At the DFT-PBEsol level, Fe substituting for Co (next to 6 Co, 6 Ge and 1 Si) in Co4SiGe3 (R3) (under -1% of biaxial strain in the (0001) plane ({111} on the underlying cubic axes), 12.5% Fe) shows a total spin magnetic moment of the cell of 1.048 μB and a largest single-site spin moment (m_max) of 0.561 μB.
At the MS2 level, Va_{Si}× (next to 2 Ge and 2 Si) in ordered Si0.5Ge0.5 (Pmc21) (24 atoms per supercell) (remark: doubtful) shows a total spin magnetic moment of the cell of 0.219 μB and a largest single-site spin moment (m_max) of 0.010 μB.
At the DFT-PBE level, N_{i}× in α-Si3N4 (P31c) (28 atoms per supercell) shows a total spin magnetic moment of the cell of 1 μB and a largest single-site spin moment (m_max) of 0.345 μB.
According to optB88-vdW, Cl_{O} (site 4 of 5) in La2Si2O7 (P21/m) (sublattice concentration 1/28) has a total spin magnetic moment of the cell of 1 μB and a largest single-site spin moment (m_max) of 0.280 μB.
According to DFT-HSE06, V substituting for W (next to 6 S) in W2S3Se (P3m1) (25% V) has a total spin magnetic moment of the cell of 0.996 μB and a largest single-site spin moment (m_max) of 1.105 μB.
According to LDA+U, Fe substituting for Mo in MoSe2 (P63/mmc) (under -3% of biaxial strain in the (0001) plane, 1 in 8) (remark: doubtful) has a total spin magnetic moment of the cell of 2.001 μB.
According to DFT-PBEsol, Ga substituting for Si in Si2N2O (Cmc21) (8.33% Ga) (remark: doubtful) has a total spin magnetic moment of the cell of 0.174 μB and a largest single-site spin moment (m_max) of 0.028 μB.
At the DFT-PBEsol level, F_{O} (site 3 of 4) in ordered Hf0.25Ti0.75O2 (P2) (dopant: F, 6.25%) shows a total spin magnetic moment of the cell of 1 μB and a largest single-site spin moment (m_max) of 0.238 μB.
According to PBE0, a neutral I vacancy in RbKBrI (P4/mmm) (32-atom cell) has a total spin magnetic moment of the cell of 1 μB and a largest single-site spin moment (m_max) of 0.008 μB.
At the DFT-PBE level, a neutral N vacancy (site 15 of 16) in Si5Ge7N16 (P1) (28-atom cell) (remark: doubtful) shows a total spin magnetic moment of the cell of 0.332 μB and a largest single-site spin moment (m_max) of 0.085 μB.
At the DFT-r2SCAN level, As_{S} (site 2 of 3) in ordered Sr0.2Ca0.8S (R-3m) (sublattice concentration 1/15) shows a total spin magnetic moment of the cell of 1 μB and a largest single-site spin moment (m_max) of 0.335 μB.
At the rev-vdW-DF2 level, a neutral Se-on-Mo antisite in WMoSeTe3 (P3m1) (24-atom cell) (remark: doubtful) shows a total spin magnetic moment of the cell of 0.219 μB and a largest single-site spin moment (m_max) of 0.024 μB.
According to DFT-r2SCAN, Va_{Sn}× in ordered Sn0.2Si0.8C (R3m) (40 atoms per supercell) (remark: doubtful: the moment doesn't fit the electron count, so bands are partly filled on this k-mesh) has a total spin magnetic moment of the cell of 1.125 μB and a largest single-site spin moment (m_max) of 0.383 μB.
According to DFT-PBE, substitutional vanadium on the tungsten site in ordered W0.5Mo0.5O3 (P4mm) (doped at 1 in 4, biaxially strained by -1.5% in the (001) plane) (remark: doubtful) has a total spin magnetic moment of the cell of 0.106 μB and a largest single-site spin moment (m_max) of 0.008 μB.
At the DFT-PBEsol level, Y_{Zr} (8-fold site) in Zr3GeO8 (I-42m) (sublattice concentration 1/6) (remark: doubtful) shows a total spin magnetic moment of the cell of 0.966 μB.
At the DFT-HSE06 level, C_{N} (next to 1 Ge) in MgGeN2 (R3m) (sublattice concentration 1/32) (remark: doubtful) shows a total spin magnetic moment of the cell of 3 μB.